DFT results

rhombohedral Cd2Zn3S4Se(11-20) slab [R3m], 4.0 Å film by PBEsol → ionisation energy 5.99 eV
ordered Zr0.5Ti0.5Si, (100) surface slab, about 8 Å thick (on the ordered crystal's own axes) by PBE → E_vac − E_F 3.71 eV
K2Pb2Si2O7 [P-3] by PBE → conduction-band effective mass 0.56 m₀
monoclinic Sc4AlInN6 [Cm] by PBE → mean separation ⟨d⟩ between scandium and its 6 closest neighbors 2.243 Å, mean separation ⟨d⟩ between aluminum and its 6 closest neighbors 2.158 Å
ZnO (zinc(II) oxide), Mg-on-Zn substitution, 12.5% Mg by LDA → calculated width of the largest electronic gap close to E_F 0.985 eV, calculated occupied-unoccupied gap 0.985 eV; vs measured: undoped ZnO (wurtzite, P63mc): band gap 3.37 eV (bulk)
tetragonal ordered Zn0.5Cd0.5Se [P-4m2] by PBE+D3(BJ) → mean atomic volume 25.3 Å^3/atom
TiSiO4 [Cmmm], (100) surface, 6.3 Å film by PBE → ionisation energy 7.76 eV
trigonal Pb3SeTe2(10-10) slab [P-3m1], 3.9 Å film by PBEsol → ionisation energy 4.08 eV
D019 Fe3Ga(0001) slab [P6_3/mmc], 4.1 Å film by SevenNet-l3i5 (machine-learned potential) → γ_surf 1.49 J/m²
tetragonal PtNiSi2(110) slab [P4mm], 4.6 Å film by LDA → E_vac − E_F 5.19 eV
ordered In0.5Ga0.5S, nanosheet by r2SCAN (remark: doubtful) → ionisation energy 6.77 eV
rhombohedral TlVC2 [R3m], neutral Tl interstitial, 28-atom cell, from the pure elements by WC (remark: doubtful: it includes the strain energy of another functional's geometry) → defect formation enthalpy ΔH_f 0.94 eV
rhombohedral ZrNbC2 [R-3m] by PBE → electronic DOS in a window of about ±0.4 eV centered on the Fermi energy 0.315 states/eV per atom
hexagonal LiBr (lithium bromide) [P6_3/mmc], neutral Li monovacancy, 48-atom cell by PBE → average outward displacement of the defect's nearest neighbors 0.090 Å, largest atomic shift in the host crystal 0.256 Å
tetragonal IrCo2Ga3 [P4/mmm] by PBEsol (remark: without LO-TO splitting) → highest Γ-point phonon frequency 271 1/cm
trigonal ordered PtS0.4Se1.6 [P-3m1], Cl-on-Se substitution (site 2 of 4), 1 in 32 by SevenNet-0 (machine-learned potential) (remark: doubtful: it includes the strain energy of another functional's geometry) → substitution energy E_sub -0.20 eV
rhombohedral GaInO3 [R3c] by PBEsol → calculated E_g 1.75 eV; vs measured: GaInO3 (β-Ga2O3 type, C2/m): band gap 3.3 eV (approximate)
rhombohedral ordered Sc0.75Ga0.25N [R-3m], Hg-on-Ga substitution, 1 in 4 by r2SCAN (remark: doubtful: it includes the strain energy of another functional's geometry) → substitution energy E_sub 4.87 eV
ilmenite-type magnesium metagermanate(11-20) slab [R-3], 9.8 Å film by MACE-MPA-0 (machine-learned potential) → γ_surf 1.30 J/m²
cubic BaPtP [P2_13], Se-on-P substitution, 1 in 8 by SevenNet-l3i5 (machine-learned potential) → substitution energy E_sub -0.32 eV
tetragonal CuSnO2 [P4mm] by rev-vdW-DF2 → mean atomic volume 15.5 Å^3/atom
PtPdSi2 [Pmn21] by PET-OMat-S (machine-learned potential) → minimum optical phonon frequency ω_min at the Γ point (imaginary modes negative) 45.06 1/cm
MgPbO3 [R3c], (11-20) surface, 10.8 Å film by SCAN → ionisation energy 7.28 eV
hexagonal tungsten carbide, Se-on-C substitution, under -3% of biaxial strain in the (0001) plane, 1 in 18 by PBE → cell parameter a 2.836 Å, c-axis length 2.931 Å, mean distance between the dopant and its 6 nearest neighbours 2.329 Å, change in average atomic volume 1.729 %